DFT results

Compound & System & Functional & Remark & Result \\
\hline
amorphous ternary oxide containing indium and gallium in a mole ratio of 1 to 2 & O atom (bonded to 4 Ga; 3.45 Å from the defect) at interstitial H (charge +1; as a hydroxyl; nearest metals Ga at 2.5 Å, In at 2.6 Å, Ga at 2.6 Å, In at 2.7 Å and In at 2.9 Å) & LAK on r2SCAN geometries & such values missed their lab check; a learned potential made the glass & C_Q (e²qQ/h) of ¹⁷O -3.06 MHz \\
a-InGaZnO (In:Ga:Zn = 1:1:4) & O atom (bonded to 1 In, 1 Ga and 2 Zn; 3.25 Å from the defect) at an O vacancy holding one H (charge +1; as H on metal; the missing O was bonded to 1 In and 3 Zn; nearest metals Zn at 1.8 Å, Zn at 1.8 Å, Zn at 2.0 Å, In at 2.4 Å and Ga at 3.6 Å) & HSE06 on r2SCAN geometries & such values missed their lab check; a learned potential made the glass & C_Q (e²qQ/h) of ¹⁷O 2.86 MHz \\
amorphous ternary oxide containing indium and gallium in a mole ratio of 1 to 1 & O atom (bonded to 4 Ga at 1.89 to 2.17 Å), defect-free, melt-quenched sample 5 & r²SCAN & such values missed their lab check; a learned potential made the glass & C_Q (e²qQ/h) of ¹⁷O 3.05 MHz; EFG asymmetry parameter η 0.41 \\
amorphous In-Zn oxide (In:Zn = 2:1) & O atom (bonded to 3 In; to 3 In and 1 Zn without the defect; 2.75 Å from the defect) at an O vacancy (charge 0; the missing O was bonded to 3 In; nearest metals In at 1.7 Å, In at 2.3 Å, In at 2.5 Å, In at 3.0 Å and In at 3.2 Å) & r²SCAN & such values missed their lab check; a learned potential made the glass; the structure isn't a minimum in HSE06 & C_Q (e²qQ/h) of ¹⁷O 4.19 MHz; EFG asymmetry parameter η 0.68 \\
amorphous ternary oxide containing indium and gallium in a mole ratio of 2 to 1 & O atom (bonded to 2 In and 1 Ga at 1.87 to 2.07 Å), defect-free, melt-quenched sample 8 & HSE06 on r2SCAN geometries & such values missed their lab check; a learned potential made the glass & C_Q (e²qQ/h) of ¹⁷O 4.22 MHz \\
a-InGaZnO (In:Ga:Zn = 2:1:1) & O atom (bonded to 4 In; 3.95 Å from the defect) at interstitial H (charge +1; as a hydroxyl; nearest metals Ga at 2.3 Å, In at 2.6 Å, In at 2.8 Å, Ga at 3.1 Å and In at 3.2 Å) & HSE06 on r2SCAN geometries & such values missed their lab check; a learned potential made the glass; includes a lasting rearrangement of the glass & C_Q (e²qQ/h) of ¹⁷O -1.46 MHz \\
a-InGaZnO (In:Ga:Zn = 4:1:1) & O atom (bonded to 4 In; to 3 In and 1 Ga without the defect; 2.52 Å from the defect) at interstitial H (charge -1; as H on metal; nearest metals Ga at 1.6 Å, In at 2.0 Å, In at 3.1 Å, In at 3.3 Å and In at 3.4 Å) & LAK on r2SCAN geometries & such values missed their lab check; a learned potential made the glass; usually not the lowest form at this charge; includes a lasting rearrangement of the glass & C_Q (e²qQ/h) of ¹⁷O -1.38 MHz \\
amorphous form of Ga₂O₃ & O atom (bonded to 3 Ga at 1.81 to 1.86 Å), defect-free, melt-quenched sample 7 & HSE06 on r2SCAN geometries & such values missed their lab check; a learned potential made the glass & C_Q (e²qQ/h) of ¹⁷O 5.53 MHz \\
amorphous ternary oxide containing gallium and zinc in a mole ratio of 2 to 1 & O atom (bonded to 2 Ga and 1 Zn; 3.94 Å from the defect) at interstitial H (charge +1; as a hydroxyl; nearest metals Ga at 2.4 Å, Zn at 2.5 Å, Ga at 2.6 Å, Ga at 3.0 Å and Ga at 3.1 Å) & LAK on r2SCAN geometries & such values missed their lab check; a learned potential made the glass & C_Q (e²qQ/h) of ¹⁷O 4.61 MHz \\
a-InGaZnO (In:Ga:Zn = 4:2:3) & O atom (of a hydroxyl; neighbours In at 2.15 Å (which has 5 O), In at 2.34 Å (6 O), In at 2.52 Å (5 O); H at 0.978 Å; 0.98 Å from the defect) at interstitial H (charge +1; as a hydroxyl; nearest metals In at 2.6 Å, In at 2.7 Å, In at 2.8 Å, In at 2.9 Å and Ga at 3.1 Å) & HSE06 on r2SCAN geometries & such values missed their lab check; a learned potential made the glass; the sign means little, as η is near 1 & C_Q (e²qQ/h) of ¹⁷O -5.85 MHz; EFG asymmetry parameter η 0.93 \\
a-InGaZnO (In:Ga:Zn = 1:4:1) & O atom (bonded to 1 In and 2 Ga; 2.52 Å from the defect) (the lower in coupling of 2 such) at an O vacancy holding one H (charge -1; as H on metal; the missing O was bonded to 1 In and 2 Ga; nearest metals Ga at 1.8 Å, Ga at 2.0 Å, In at 2.5 Å, Zn at 3.3 Å and Ga at 3.4 Å) & HSE06 on r2SCAN geometries & such values missed their lab check; a learned potential made the glass; it may ionize in a larger cell; metals trap two of the electrons, and in HSE06 such forms are almost never as stable as charge +1 & C_Q (e²qQ/h) of ¹⁷O 5.07 MHz \\
amorphous In-Ga-Zn oxide (In:Ga:Zn = 1:1:2) & O atom (bonded to 1 In, 1 Ga and 1 Zn at 1.85 to 2.10 Å) (the lower in coupling of 2 such), defect-free, quenched sample 7 & HSE06 on r2SCAN geometries & such values missed their lab check; a learned potential made the glass & C_Q (e²qQ/h) of ¹⁷O 5.46 MHz \\
amorphous In-Ga-Zn oxide (In:Ga:Zn = 2:3:1) & O atom (bonded to 1 In and 2 Ga at 1.85 to 2.11 Å), defect-free, quenched sample 5 & r²SCAN & such values missed their lab check; a learned potential made the glass & C_Q (e²qQ/h) of ¹⁷O -2.81 MHz; EFG asymmetry parameter η 0.88 \\
amorphous form of InGaZnO₄ & O atom (bonded to 2 Ga and 1 Zn; 2.92 Å from the defect) at an O vacancy (charge +2; the missing O was bonded to 4 Zn; nearest metals Zn at 2.3 Å, Zn at 2.4 Å, Zn at 2.4 Å, Zn at 3.3 Å and Zn at 3.4 Å) & LAK on r2SCAN geometries & such values missed their lab check; a learned potential made the glass & C_Q (e²qQ/h) of ¹⁷O 4.45 MHz \\
amorphous ternary oxide containing indium and zinc in a mole ratio of 1 to 3 & O atom (bonded to 1 In and 3 Zn; 3.53 Å from the defect) at an O vacancy (charge 0; the missing O was bonded to 1 In and 3 Zn; nearest metals Zn at 1.5 Å, Zn at 1.5 Å, In at 2.1 Å, Zn at 2.5 Å and Zn at 3.0 Å) & r²SCAN & such values missed their lab check; a learned potential made the glass; it may ionize in a larger cell & C_Q (e²qQ/h) of ¹⁷O 3.84 MHz; EFG asymmetry parameter η 0.58 \\
a-InGaZnO (In:Ga:Zn = 5:1:3) & O atom (bonded to 3 In and 1 Zn; 3.05 Å from the defect) at interstitial H (charge -1; as a hydroxyl; nearest metals Zn at 2.6 Å, Zn at 2.6 Å, In at 2.6 Å, In at 2.6 Å and Ga at 2.7 Å) & HSE06 on r2SCAN geometries & such values missed their lab check; a learned potential made the glass; metals trap two of the electrons, and in HSE06 such forms are almost never as stable as charge +1; includes a lasting rearrangement of the glass & C_Q (e²qQ/h) of ¹⁷O -2.15 MHz \\